crystal; symmetry; system; functional; remark; result
SrVO3Cl; Pnma, orthorhombic; at 300 kelvin; r2SCAN meta-GGA; -; "κL 2.4 W/m·K; phonon thermal conductivity of the isotopically pure crystal 2.4 W/m·K; lattice contribution to the thermal conductivity with 100 nm grains 2.2 W/m·K; lattice thermal diffusivity 1.1 mm²/s; constant-volume heat capacity 2.12 MJ/(m³ K); mode-heat-capacity-weighted average anharmonic linewidth as a percentage of frequency 3.3"
KCuO; I4/mmm; holes; r²SCAN + spin-orbit coupling; "The undoped crystal's own electrons and holes change the coefficient by 10 μV/K or more up to 10¹⁸ per cm³ at 900 K, and the second set's often at heavier doping and lower temperature too. Those values hang on the gap, and on giving electrons and holes the same relaxation time. r2SCAN usually makes a gap too narrow; The holes are so heavy that they may hop rather than move in bands, which the calculation assumes"; "thermopower at 300 K for a doping level of 1e+18 cm⁻³ 721 μV/K; thermopower at 300 K for a doping level of 1e+19 cm⁻³ 522 μV/K; thermopower at 300 K for a doping level of 1e+20 cm⁻³ 324 μV/K; thermopower at 300 K for a doping level of 1e+21 cm⁻³ 128 μV/K"
terbium cobalt silicide TbCo2Si2; I4/mmm, tetragonal; -; r2SCAN meta-GGA; -; "electron-phonon interaction constant λel-ph 0.18; relative contribution of the three lowest phonon branches to λ 28 %; superconducting Tc without 4f moments 0.00 K; anisotropic-gap critical temperature with the 4f electrons treated as non-magnetic 0.00 K; γ (with electron-phonon mass enhancement) 5.9 mJ/(K² mol of formula units); total density of states at EF (spin up + spin down) 0.43 per eV per atom"
Mo2Se3S; P3m1, trigonal; -; r²SCAN+rVV10; -; "thermal expansion coefficient along the a axis at 300 K 6.8 ppm/K; thermal expansion coefficient along the b axis at 300 K 6.8 ppm/K; c-axis CTE at 300 K 10.0 ppm/K"
strontium manganese chromium fluoride SrMn2CrF8; Cmmm, orthorhombic; -; r²SCAN+U and HSE06; -; "high-frequency dielectric constant 2.19; vibrational part of the static dielectric constant 5.78; optical refractive index 1.48; optical birefringence 0.039; electronic zero-frequency reflectivity R(0) 0.037; electronic polarizability 11.9 Å³ per formula unit"
Y2Ru2Al; Immm; -; r2SCAN meta-GGA; -; "mean onsite force constant of the yttrium atoms 95 N/m; mean onsite force constant of the ruthenium atoms 92 N/m; mean onsite force constant of the aluminum atoms 113 N/m"
ε-Ti2N; P42/mnm; at 600 K; r2SCAN meta-GGA; -; "wavenumber below which vibrational modes carry 50% of the heat current 164 cm-1; wavenumber below which vibrational modes carry 90% of the heat current 239 cm-1"
strontium calcium selenide SrCa3Se4; Cmmm, orthorhombic; -; r²SCAN and r²SCAN+rVV10; -; "high-frequency dielectric constant 5.01; vibrational part of the static dielectric constant 5.83; optical refractive index 2.24; optical birefringence 0.001; electronic zero-frequency reflectivity R(0) 0.146; electronic polarizability 29.4 Å³ per formula unit"
lanthanum zirconium oxide La2ZrO5; Pnma, orthorhombic; -; r2SCAN meta-GGA; -; "u_rms(O) along a at 298 K 0.106 angstrom; rms displacement u_rms of O along [010] at T = 298 K 0.088 angstrom; O c-axis RMS displacement at 298 K 0.096 angstrom"
magnesium cadmium zinc oxide MgCd2ZnO4; Imma, orthorhombic; -; r2SCAN meta-GGA; -; "root-mean-square displacement of Mg along one axis at 298 K 0.076 angstrom; root-mean-square displacement of Cd along one axis at 298 K 0.072 angstrom; root-mean-square displacement of Zn along one axis at 298 K 0.080 angstrom; root-mean-square displacement of O along one axis at 298 K 0.081 angstrom"
magnesium tantalum sulfide MgTa2S4; Imm2, orthorhombic; -; r²SCAN + spin-orbit coupling; The undoped crystal's own electrons and holes change the coefficient by 10 μV/K or more up to 10¹⁸ per cm³ at 300 K, up to 10¹⁹ at 600 K and up to 10²⁰ at 900 K, and the second set's often at heavier doping and lower temperature too. Those values, of which some even have their sign reversed, hang on the gap, and on giving electrons and holes the same relaxation time. r2SCAN usually makes a gap too narrow. HSE06 gives these bands a gap of 0.48 eV; "undoped Seebeck coefficient at 300 K in the density-of-states scattering model 116 μV/K; undoped Seebeck coefficient at 600 K in the density-of-states scattering model 121 μV/K; undoped Seebeck coefficient at 900 K in the density-of-states scattering model 105 μV/K"
lanthanum molybdenum oxide La3MoO7; Pmn21, orthorhombic; O 1s core level; r²SCAN+U; -; core-level-to-VBM binding energy difference 528.94 eV